DFT results

## CuBi2AgO2S2 (P-4m2, No. 115)
DFT-HSE06 results
optical dielectric constant: 9.06
optical refractive index: 3.01
birefringence Δn: 0.153
optical reflectivity at photon energies below Eg: 0.251
αel: 23.7 Å³ per formula unit

## BaVP2O8 (C2/m, No. 12)
r2SCAN+U and HSE06 results
optical dielectric constant: 3.28
ionic permittivity: 8.60
optical refractive index: 1.81
birefringence Δn: 0.124
optical reflectivity at photon energies below Eg: 0.083
αel: 16.8 Å³ per formula unit

## KSbP2O8 (R-3, No. 148)
DFT-HSE06 results
optical dielectric constant: 2.55
optical refractive index: 1.60
birefringence Δn: 0.025
optical reflectivity at photon energies below Eg: 0.053
αel: 13.7 Å³ per formula unit

## KI (Pm-3m)
DFT-HSE06 results
optical dielectric constant: 3.12
optical refractive index: 1.77
birefringence Δn: 0.000
optical reflectivity at photon energies below Eg: 0.077
αel: 7.53 Å³ per formula unit
experiment: KI (cubic, Fm-3m): refractive index = 1.667 (at 589 nm); KI (rock-salt, Fm-3m): electronic permittivity = 2.69 (square of optical refractive index)

## AgCaF5 (P-1, No. 2)
DFT-HSE06 results
optical dielectric constant: 2.63
optical refractive index: 1.62
birefringence Δn: 0.134
optical reflectivity at photon energies below Eg: 0.056
αel: 9.54 Å³ per formula unit

## MnCoNiF6 (P4_2nm, No. 102)
r2SCAN+U and HSE06 results
optical dielectric constant: 2.39
ionic permittivity: 3.54
optical refractive index: 1.55
birefringence Δn: 0.026
optical reflectivity at photon energies below Eg: 0.046
αel: 8.15 Å³ per formula unit

## IrMgLa2O6 (R-3, No. 148)
PBEsol+U results
optical dielectric constant: 7.18
ionic permittivity: 17.0
optical refractive index: 2.68
birefringence Δn: 0.288
optical reflectivity at photon energies below Eg: 0.208
αel: 19.6 Å³ per formula unit

## CdKAs (P4/nmm, No. 129)
DFT-HSE06 results
optical dielectric constant: 8.17
optical refractive index: 2.86
birefringence Δn: 0.625
optical reflectivity at photon energies below Eg: 0.232
αel: 13.6 Å³ per formula unit

## SnZnSbP (Cc, No. 9)
r2SCAN and r2SCAN+rVV10 results
optical dielectric constant: 14.0
ionic permittivity: 1.99
optical refractive index: 3.75
birefringence Δn: 0.386
optical reflectivity at photon energies below Eg: 0.335
αel: 20.4 Å³ per formula unit

## LiLa2ReO6 (P21/c)
r2SCAN and HSE06 results
optical dielectric constant: 4.73
ionic permittivity: 19.8
optical refractive index: 2.17
birefringence Δn: 0.040
optical reflectivity at photon energies below Eg: 0.137
αel: 16.5 Å³ per formula unit

## HfCoF6 (R-3, No. 148)
DFT-HSE06 results
optical dielectric constant: 2.13
optical refractive index: 1.46
birefringence Δn: 0.004
optical reflectivity at photon energies below Eg: 0.035
αel: 7.75 Å³ per formula unit

## GaInCu2Te4 (I-42m, No. 121)
r2SCAN and r2SCAN+rVV10 results
optical dielectric constant: 12.1
ionic permittivity: 2.05
optical refractive index: 3.48
birefringence Δn: 0.102
optical reflectivity at photon energies below Eg: 0.306
αel: 42.6 Å³ per formula unit

## Ca2Ba3Si2N6 (C2/c, No. 15)
DFT-r2SCAN results
optical dielectric constant: 5.36
ionic permittivity: 12.3
optical refractive index: 2.31
birefringence Δn: 0.044
optical reflectivity at photon energies below Eg: 0.157
αel: 31.6 Å³ per formula unit

## InAsS3 (Pnma, No. 62)
r2SCAN and r2SCAN+rVV10 results
optical dielectric constant: 7.89
ionic permittivity: 10.9
optical refractive index: 2.81
birefringence Δn: 0.525
optical reflectivity at photon energies below Eg: 0.225
αel: 19.2 Å³ per formula unit

## BaV2P4O14 (C2/c, No. 15)
DFT-HSE06 results
optical dielectric constant: 2.95
optical refractive index: 1.72
birefringence Δn: 0.031
optical reflectivity at photon energies below Eg: 0.070
αel: 24.9 Å³ per formula unit

## Eu4OCl6 (P6_3mc, No. 186)
r2SCAN+rVV10 and HSE06 results
optical dielectric constant: 3.37
ionic permittivity: 4.60
optical refractive index: 1.84
birefringence Δn: 0.019
optical reflectivity at photon energies below Eg: 0.087
αel: 28.1 Å³ per formula unit